Calculated properties

At the PBEsol+DMFT level, YNiIn (space group P63/mmc) shows a largest local d moment surviving at long times in the paramagnet of 0.066 μ_B, a largest unscreened (instantaneous) d-shell local moment of 1.020 μ_B and a ratio of the quasiparticle effective mass to the band mass of 1.196.